Simulation summary

When AgCuZrSe3 [P21/m] is calculated with r2SCAN meta-GGA, the C11 is 34.2 GPa, the C12 is 26.7 GPa, the C13 is 41.4 GPa, the C22 is 117 GPa, the C23 is 44.8 GPa and the C33 is 95.6 GPa. We ran r2SCAN meta-GGA on Sc₃TaNb₂C₆ [C2/m, #12] and found that its C46 is 14.2 GPa. We ran r2SCAN+rVV10 on C₈H₂₀Cu₃N₂O₁₄P₄ [P1̄, #2] and found that its C45 is -3.0 GPa, its C46 is -10.2 GPa and its C56 is 4.2 GPa. When LuV₂Al₂₀ [Fd3̄m, #227] is calculated with r2SCAN meta-GGA, the C11 is 178 GPa, the C12 is 64.1 GPa and the C44 is 70.5 GPa. We ran r2SCAN+U on NiTi₂O₅ [Cmcm, #63] and found that its C44 is 69.7 GPa, its C55 is 77.1 GPa and its C66 is 56.2 GPa. We ran r2SCAN meta-GGA on La₂RhIr₃Si₄ [P4̄m2, #115] and found that its C11 is 246 GPa, its C12 is 140 GPa, its C13 is 128 GPa, its C33 is 253 GPa, its C44 is 80.4 GPa and its C66 is 58.8 GPa. When C₁₀H₁₆Cl₄N₆Pd [P1̄, #2] is calculated with r2SCAN+rVV10, the C45 is 0.3 GPa, the C46 is -1.8 GPa and the C56 is 3.3 GPa. When Sb₂As [C2/m, #12] is calculated with r2SCAN+rVV10, the C44 is 15.9 GPa, the C55 is 6.6 GPa, the C66 is 68.6 GPa, the C15 is 0.3 GPa, the C25 is -1.4 GPa and the C35 is -6.7 GPa. We ran r2SCAN+rVV10 on Sn₂SeS₃ [P1̄, #2] and found that its C45 is 9.9 GPa, its C46 is -2.6 GPa and its C56 is -1.1 GPa. We ran r2SCAN meta-GGA on Sc₃CrC₃ [Cmcm, #63] and found that its C44 is 80.3 GPa, its C55 is 64.0 GPa and its C66 is 92.3 GPa. We ran r2SCAN+rVV10 on YAgBi₂ [P4/nmm, #129] and found that its C11 is 109 GPa, its C12 is 58.7 GPa, its C13 is 51.7 GPa, its C33 is 73.1 GPa, its C44 is 27.0 GPa and its C66 is 46.3 GPa. We ran r2SCAN meta-GGA on RbCuNb₃Cl₉ [P1̄, #2] and found that its C24 is -3.2 GPa, its C25 is 1.8 GPa, its C26 is -5.0 GPa, its C34 is 3.1 GPa, its C35 is 0.8 GPa and its C36 is 1.5 GPa. We ran r2SCAN meta-GGA on Sc₂GaB₂ [Cmmm, #65] and found that its C44 is 141 GPa, its C55 is 145 GPa and its C66 is 140 GPa. When V5Sb [Cmmm] is calculated with r2SCAN meta-GGA, the C44 is 89.4 GPa, the C55 is 89.6 GPa and the C66 is 56.2 GPa. When weberite-type La₃TaO₇ is calculated with r2SCAN meta-GGA, the C11 is 260 GPa, the C12 is 94.4 GPa, the C13 is 116 GPa, the C22 is 176 GPa, the C23 is 51.0 GPa and the C33 is 262 GPa. When calcium pyroborate [P2₁/c, #14] is calculated with r2SCAN meta-GGA, the C44 is 46.4 GPa, the C55 is 32.2 GPa, the C66 is 35.2 GPa, the C15 is -2.7 GPa, the C25 is -0.3 GPa and the C35 is 10.5 GPa. We ran r2SCAN meta-GGA on LaPt₃P [P4mm, #99] and found that its C11 is 226 GPa, its C12 is 120 GPa, its C13 is 139 GPa, its C33 is 263 GPa, its C44 is 69.3 GPa and its C66 is 54.3 GPa. When SrAuAl₄ [Cmcm, #63] is calculated with r2SCAN meta-GGA, the C44 is 43.5 GPa, the C55 is 64.0 GPa and the C66 is 44.6 GPa. When K₃SnIrCl₈ [Pmn2₁, #31] is calculated with r2SCAN+rVV10, the C44 is 10.5 GPa, the C55 is 11.5 GPa and the C66 is 9.3 GPa. When Pd8AuAl2 [C2/m] is calculated with r2SCAN meta-GGA, the C44 is 64.8 GPa, the C55 is 31.3 GPa, the C66 is 75.2 GPa, the C15 is -16.7 GPa, the C25 is 9.7 GPa and the C35 is 10.8 GPa. We ran r2SCAN meta-GGA on CaZnGa [C2/m, #12] and found that its C44 is 42.1 GPa, its C55 is 34.2 GPa, its C66 is 47.8 GPa, its C15 is 1.4 GPa, its C25 is 9.2 GPa and its C35 is 0.6 GPa. We ran r2SCAN meta-GGA on kaliochalcite (KCu₂H₃S₂O₁₀) and found that its C11 is 141 GPa, its C12 is 38.9 GPa, its C13 is 36.6 GPa, its C22 is 85.5 GPa, its C23 is 36.2 GPa and its C33 is 71.2 GPa. We ran r2SCAN meta-GGA on La₄Rh₃Zn [Pmm2, #25] and found that its C44 is 23.9 GPa, its C55 is 11.1 GPa and its C66 is 17.7 GPa. When CaLaGa₄ [Immm, #71] is calculated with r2SCAN meta-GGA, the C11 is 161 GPa, the C12 is 38.4 GPa, the C13 is 22.3 GPa, the C22 is 143 GPa, the C23 is 29.3 GPa and the C33 is 96.5 GPa.